hybrid DFT (HSE06) run on monoclinic HfO2, Si-on-Hf substitution next to a N-on-O substitution (Si_{Hf}–N_{O}), charge +2, spin 1/2, on the O site with 3 Hf at a mean 2.08 Å, about C1 symmetry, nucleus: O with 1 Si at 1.71 Å and 2 Hf at 2.15 to 2.19 Å, 2.38 Å from the atom with the most spin finished: principal ¹⁷O hyperfine value (smallest in size) = -16.8 MHz, principal ¹⁷O hyperfine value (middle in size) = -17.2 MHz, principal ¹⁷O hyperfine value (largest in size) = -37.6 MHz, core-polarization part of the isotropic ¹⁷O hyperfine coupling = 5.09 MHz
hybrid DFT (HSE06) run on theta-Al2O3 [C2/m], vacancy of Al next to a vacancy of O, charge -2, spin 1/2, on the Al site with 4 O at a mean 1.77 Å and the O site with 3 Al at a mean 1.83 Å, about Cs symmetry, nucleus: O with 3 Al at 1.77 to 1.89 Å, 1.86 Å from the atom with the most spin, mean of 2 alike finished: principal ¹⁷O hyperfine value (smallest in size) = -16.0 MHz, principal ¹⁷O hyperfine value (middle in size) = -16.0 MHz, principal ¹⁷O hyperfine value (largest in size) = -22.5 MHz, core-polarization part of the isotropic ¹⁷O hyperfine coupling = 1.27 MHz
hybrid DFT (HSE06) run on α-quartz SiO2 [P3221], interstitial H, charge 0, spin 1/2, about C2 symmetry, nucleus: O with 2 Si at 1.61 to 1.62 Å, 2.42 Å from the atom with the most spin, mean of 2 alike (remark: this charge is never the stable one) finished: principal ¹⁷O hyperfine value (smallest in size) = -4.40 MHz, principal ¹⁷O hyperfine value (middle in size) = -4.44 MHz, principal ¹⁷O hyperfine value (largest in size) = -18.7 MHz, core-polarization part of the isotropic ¹⁷O hyperfine coupling = 3.48 MHz